First-principles data

[rev-vdW-DF2] CH2CHCHCHO adsorbed on Rh(111): adsorbate net charge from Bader charge analysis = -0.39 e, adsorption-induced work function change at a coverage of one adsorbate per 1.01 nm² = -0.60 eV, largest harmonic frequency of the adsorbed species = 3097 cm⁻¹
[r2SCAN] alpha-quartz SiO2 (space group P3221), P on O's site, net spin 1 μB at charge +4 and 0 μB at charge +3, in a metastable form at charge +3 (remark: it has rearranged away from the named sites; one charge is never the lowest (negative U); a lower electronic state was found; an unsure charge correction; such values missed their lab check): PL band width W(0 K) for electron capture by the +4 state = 0.58 eV, emission bandwidth at 0 K for hole capture by a center of charge +3 = 0.60 eV